DFT results

Within HSE06 hybrid DFT, a substitutional Zn atom (Zn_{C}) in diamond (C) (charge -1, spin 1/2, about C3v symmetry, nucleus: C with 3 C at 1.49 Å and 1 Zn at 1.85 Å, with the most spin) is found to have an A_iso(¹³C) of 89.6 MHz, an axial component b of the carbon-13 hyperfine tensor (A∥ = a + 2b) of 53.0 MHz, an integrated spin magnetization in the atom's Voronoi volume of 0.433 electrons, a spin-up minus spin-down s occupation in the atom's PAW sphere of 0.022 electrons and an integrated p spin density inside the atomic PAW sphere of 0.288 electrons.

Cu on the Si site (Cu_{Si}) in 3C-SiC (3C polytype, charge -1, spin 1, about C3v symmetry, nucleus: C with 3 Si at 1.84 to 1.86 Å and 1 Cu at 2.02 Å, 2.02 Å from the atom with the most spin, mean of 3 alike) was studied in r2SCAN on HSE06 geometries (remark: in a test radical the isotropic part was over 25% off the all-electron value), where its A_iso(¹³C) equals 35.5 MHz and its axial component b of the carbon-13 hyperfine tensor (A∥ = a + 2b) equals 14.2 MHz.